First-principles data

compound & space group & case & method & average volume per atom [A^3/atom] \\
\hline
HgZnSe2 (mercury zinc selenide) & R3m & - & DFT (LDA) & 24.3 \\
Zr4CAs4 & I4/mmm & - & DFT-PBE & 26.7 \\
HgZnSeTe & P3m1 & - & Stillinger-Weber (force field) & 28.2 \\
MgCdZn2S4 (magnesium cadmium zinc sulfide) & P3m1 & (0001)-plane biaxial strain: +0.75% & CHGNet 0.3.0 (machine-learned potential) & 22.5 \\
intermetallic LaIn3 & Pm-3m & - & DFT-r2SCAN & 27.1 \\
HfWO5 (hafnium tungsten oxide) & I4mm & P = 6 GPa & PET-MAD-S 1.6 (machine-learned potential) & 18.2 \\
elpasolite Cs2NaYF6 & Fm-3m & - & revPBE & 20.8 \\
Sn3SiC4 & P-43m & (001)-plane biaxial strain: +0.75% & DFT-PBEsol & 14.4 \\